First-principles data

Hf2Se3S, sheet, +1.6% uniaxial strain along a shortest lattice vector; PET-OMAD-S (machine-learned potential); energy relative to the unstrained cell 1.890 meV/atom; uniaxial stress, positive in tension 0.962 N/m
scandium indium gallium oxide (ScInGa2O6) in P-3m1, under +4.5% shear between [0001] and [1-100]; SevenNet-0 (machine-learned potential); energy relative to the unstrained cell 6.419 meV/atom; shear stress 3.929 GPa
Ga3PAs2 in P63mc, -0.8% equibiaxial strain in (10-10); GFN1-xTB (tight binding); energy relative to the unstrained cell 1.148 meV/atom; mean in-plane stress, positive in tension -1.002 GPa
SnGe7Si4 in P3m1, +3% equibiaxial strain in (0001); PBEsol; energy relative to the unstrained cell 19.91 meV/atom; mean in-plane stress, positive in tension 4.558 GPa
MgZnGe2O6 in R3, -1% biaxial strain in the (0001) plane; MACE-MPA-0 (machine-learned potential); energy relative to the unstrained cell 2.683 meV/atom; mean in-plane stress, positive in tension -4.267 GPa
zincblende InP in F-43m, [110] axis strained uniaxially by -0.5%; SevenNet-0+D3(BJ) (machine-learned potential); energy relative to the unstrained cell 0.150 meV/atom; uniaxial stress, positive in tension -0.377 GPa
2H-GaSb, [11-20] axis strained uniaxially by -0.5%; PBEsol; energy relative to the unstrained cell 0.197 meV/atom; uniaxial stress, positive in tension -0.414 GPa
tausonite (SrTiO3), uniaxially strained by +2.4% along [111], zero transverse strain; PET-OMat-S (machine-learned potential); energy relative to the unstrained cell 6.698 meV/atom; uniaxial stress, positive in tension 7.101 GPa
Ba2Ni5Ge4 in C2/m, +0.8% biaxial strain in the (010) plane; PET-OMat-S (machine-learned potential); energy relative to the unstrained cell 1.157 meV/atom; mean in-plane stress, positive in tension 1.119 GPa
CsRbCl2 in P-3m1, +3% biaxial strain in the (0001) plane, other dimensions held; vdW-DF-cx; energy relative to the unstrained cell 6.981 meV/atom; mean in-plane stress, positive in tension 0.919 GPa
pilsenite (Bi4Te3), -3% equibiaxial strain in (0001); LDA; energy relative to the unstrained cell 13.62 meV/atom; mean in-plane stress, positive in tension -2.260 GPa
In6TeSSe4, isolated sheet, ΔL/L_0 = +3.2% along the in-plane direction orthogonal to a shortest lattice vector, other dimensions clamped; PBE; energy relative to the unstrained cell 4.679 meV/atom; uniaxial stress, positive in tension 1.478 N/m
ordered MoS0.75Se1.25 in Pm, [100] axis strained uniaxially by -0.5%; PET-OMAD-S+D3(BJ) (machine-learned potential); energy relative to the unstrained cell 0.260 meV/atom; uniaxial stress, positive in tension -0.939 GPa
gallium aluminum phosphide (Ga5AlP6) in Cm, under +1.5% shear between [001] and [010]; PET-OMAD-S (machine-learned potential); energy relative to the unstrained cell 0.724 meV/atom; shear stress 0.744 GPa
ordered In0.5Al0.5P0.5As0.5 in Pmm2, -1.2% equibiaxial strain in (001); PBE; energy relative to the unstrained cell 2.187 meV/atom; mean in-plane stress, positive in tension -1.190 GPa
SnGeSiN4 in Pm, +1.5% equibiaxial strain in (100); PBE; energy relative to the unstrained cell 4.815 meV/atom; mean in-plane stress, positive in tension 3.971 GPa
hafnium zirconium sulfide (Hf2ZrS6), isolated sheet, isotropic in-plane strain of +2%; PET-OMat-S (machine-learned potential); energy relative to the unstrained cell 8.491 meV/atom; mean in-plane stress, positive in tension 1.676 N/m
Mg3Zn5O8 in P3m1, +2% biaxial strain in the (11-20) plane; rigid-ion Morse (force field); energy relative to the unstrained cell 4.522 meV/atom; mean in-plane stress, positive in tension 3.220 GPa
molybdenum sulfide (MoS2), isolated sheet, uniaxially strained in-plane by +0.8%, normal to a shortest lattice vector; LDA; energy relative to the unstrained cell 0.646 meV/atom; uniaxial stress, positive in tension 1.000 N/m
ordered Si0.5Ge0.5 in P-6m2, uniaxially strained by +2% along [11-20], zero transverse strain; PBEsol; energy relative to the unstrained cell 4.107 meV/atom; uniaxial stress, positive in tension 3.162 GPa
wurtzite CdSe in P63mc, under +1.5% shear between [11-20] and [1-100]; LDA; energy relative to the unstrained cell 0.294 meV/atom; shear stress 0.232 GPa
Ruddlesden-Popper Sr2SnO4 in I4/mmm, -0.75% equibiaxial strain in (001); PET-MAD-S 1.6 (machine-learned potential); energy relative to the unstrained cell 1.225 meV/atom; mean in-plane stress, positive in tension -1.829 GPa
tetragonal NaNbO3 in P4/mbm, +2% biaxial strain parallel to (110), zero out-of-plane strain; CHGNet 0.3.0 (machine-learned potential); energy relative to the unstrained cell 11.46 meV/atom; mean in-plane stress, positive in tension 7.202 GPa
ordered Hg0.5Zn0.5S in R3m, +3% equibiaxial strain in (0001); Stillinger-Weber (force field); energy relative to the unstrained cell 16.47 meV/atom; mean in-plane stress, positive in tension 3.868 GPa